Computed values

formula; case; method; remark; result
aqueous equilibrium [Fe(C2O4)2(H2O)2]⁻ + C2O4²⁻ ⇌ [Fe(C2O4)3]³⁻ + 2 H2O; ligand, in any protonation state: oxalate; r2SCAN-D4/SMD//B3LYP-D4 with no outer waters; "the same calculation in ωB97M-V/SMD missed its lab check; the method's mean absolute error on like measurements is 8.8 log units"; log10 of the binding constant at 25 °C 14.7
the aqueous equilibrium [Zn(H2O)6]²⁺ + C4H4NO2⁻ ⇌ [Zn(C4H4NO2)(H2O)5]⁺ + H2O; ligand, in any protonation state: succinimidate; DLPNO-CCSD(T)/CBS//B3LYP-D4 plus ωB97M-V/SMD solvation with no outer waters; "the same calculation in ωB97M-V/SMD missed its lab check; the method's mean absolute error on like measurements is 9.5 log units"; log10 of the binding constant at 25 °C 9.3
the aqueous equilibrium [Al(H2O)6]³⁺ + C6H15NO3 ⇌ [Al(C6H16NO3)(OH)(H2O)4]³⁺ + H2O; ligand, in any protonation state: triethanolamine; PBE0-D3(BJ)/SMD//B3LYP-D4 with no outer waters; "the same calculation in ωB97M-V/SMD missed its lab check; the method's mean absolute error on like measurements is 8.8 log units"; log10 of the binding constant at 25 °C 13.3
the aqueous equilibrium [Zn(H2O)6]²⁺ + C3H4N2 ⇌ [Zn(C3H4N2)(H2O)5]²⁺ + H2O; ligand, in any protonation state: imidazole; ωB97M-V/SMD//B3LYP-D4 with no outer waters; "this method missed its lab check; the method's mean absolute error on like measurements is 8.1 log units"; "log10 of the binding constant at 25 °C 2.8; standard Gibbs energy of reaction at 25 °C -16.1 kJ/mol"